{"formula": "clean Ru(0001)", "case": "reaction HfCp(NMe2)3 → C11H22HfN3* + H* (by C-H scission; HfCp(NMe2)3 = (cyclopentadienyl)tris(dimethylamido)hafnium) at a full inhibitor layer of benzaldehyde (bound by benzaldehyde → C7H5O* + ½ H2; 2.5 per nm²), less one molecule per cell,, 1.57 nm² slab cell, gas phase at 10 Pa", "xc": "transition-state theory on rev-vdW-DF2//r²SCAN+rVV10", "remark": "not checked against measurements; an unconfirmed saddle; assumes that the H is carried off; with estimated vibrations", "log10 of the net rate per site in s⁻¹, ignoring competing reactions (150 °C)": -2.2, "log10 of the net rate per site in s⁻¹, ignoring competing reactions (250 °C)": -3.1, "log10 of the net rate per site in s⁻¹, ignoring competing reactions (350 °C)": -3.7}
{"formula": "gaseous TeMe(SMe)", "case": "name: (methanethiolato)(methyl)tellurium", "xc": "binary-encounter-Bethe (BEB) theory on Hartree-Fock orbitals with an ωB97M-V threshold", "remark": "not checked against measurements", "total electron-impact ionization cross section at 70 eV [Å²]": 14.8, "total electron-impact ionization cross section at 100 eV [Å²]": 13.9, "total electron-impact ionization cross section at 200 eV [Å²]": 10.4, "total electron-impact ionization cross section at 500 eV [Å²]": 5.82, "total electron-impact ionization cross section at 1000 eV [Å²]": 3.46}